Computed values

| Crystal | Case | Theory | Mean QTAIM charge q(O) of 2 atoms 3.3 Å from the centre of the defect [e] | Bader effective charge of an individual Hf atom at a distance of 3.4 Å from the defect center [e] | Bader effective charge of an individual O atom at a distance of 3.4 Å from the defect center [e] | Bader effective charge of an individual O atom at a distance of 3.7 Å from the defect center [e] | Bader effective charge of an individual O atom at a distance of 3.8 Å from the defect center [e] | Bader effective charge of an individual O atom at a distance of 4.7 Å from the defect center [e] |
|---|---|---|---|---|---|---|---|---|
| baddeleyite-type HfO2 | calcium dopant on a hafnium site paired with a sulfur dopant on an oxygen site, defect charge 0, O site with CN = 3, host d(O–Hf) = 2.04–2.14 Å | DFT (r2SCAN) | -1.33 | 2.60 | -1.28 | -1.34 | -1.29 | -1.33 |